Crystal & Symmetry & System & Functional & Remark & Log10 of the solubility in O atoms per host atom (100 °C) & Log10 of the solubility in O atoms per host atom (400 °C) & Log10 of the solubility in O atoms per host atom (800 °C) \\
\hline
TiTaN2 & I41/amd & interstitial O, under 1 bar each of H2O and H2, if no compound forms & PBEsol on rescaled r²SCAN geometries & not checked against measurements; the real crystal is probably full of vacancies, unlike this ideal one & -54.8 & -31.5 & -20.6 \\
Nb$_{4}$N$_{3}$ & I4/mmm, tetragonal & O$_\text{i}$, O on the N site with the host atom pushed off it, p(O$_{2}$) = 1 bar, assuming no compound formation & r²SCAN+rVV10 on rescaled r²SCAN geometries & not checked against measurements; the lowest interstitial has a host atom off its site, which may take a high barrier to reach; in the undisturbed crystal it would dissolve less, bind to vacancies more strongly and perhaps move faster; beyond the dilute limit, so only a formal value & 32.9 & 16.3 & 8.6 \\
NbC & Fm-3m & interstitial O, O takes a site of C and pushes that atom out, under 1 bar each of H2O and H2, if no compound forms & PBEsol on rescaled r²SCAN geometries & not checked against measurements; the defect's cell may have distorted, which slightly raises its energy & -53.0 & -29.7 & -18.7 \\